Calculated properties

Q: What does r2SCAN0 give for BaSrCuSi2O7 (space group P21)?
A: The calculated band gap is 5.32 eV.